Simulation summary

* NaTl (sodium thallide) (space group Cmcm, no. 63), r2SCAN structure, axes c < b < a: LAK + Boltzmann transport with a constant mean free path (remark: not checked against measurements) three-axis average of the transverse orbital MR at a field-mean free path product of 100 T nm 4.6 %, three-axis average of the transverse orbital MR at a field-mean free path product of 1000 T nm 88 %, relative resistivity change from orbital motion in a longitudinal magnetic field, averaged over three axes at Bℓ = 100 T nm 2.1 %, relative resistivity change from orbital motion in a longitudinal magnetic field, averaged over three axes at Bℓ = 1000 T nm 27 %
* N-terminated rock-salt TaN(111) / CsCl-type NiAl(110) junction, listed from the bottom up, matched at 11:8 surface cells, strained by up to 1.8%, each crystal's close-packed rows turned from the last one's by 8°: PBEsol + Landauer transport (remark: the same calculation in r2SCAN missed its lab check on sharp joins of pure metals; an idealized interface) RA product 3.41 fΩ m², average reflection probability for electrons incident from the lower TaN 85.7 %, averaged electron reflection probability from the overlying NiAl side 77.0 %, G/A (Landauer) 0.2387 ×10¹⁵ S/m²
* pair of neutral He and Na atoms in vacuum, lowest electronic state found, the interaction energy over the bare nuclei's repulsion: scalar-relativistic r²SCAN (remark: not checked against measurements) interatomic screening function at 0.05 Å separation 0.733, interatomic screening function at 0.07 Å separation 0.661, interatomic screening function at 0.1 Å separation 0.573, interatomic screening function at 0.125 Å separation 0.509, interatomic screening function at 0.15 Å separation 0.453, interatomic screening function at 0.2 Å separation 0.357
* gas-phase DI channel e⁻ + B2Cl4 → 2e⁻ + BCl2BCl⁺ + Cl, parent molecule: diboron tetrachloride: PBE0-D3(BJ)//ωB97X-D3(BJ) (remark: not checked against measurements) thermochemical threshold at 0 K 12.35 eV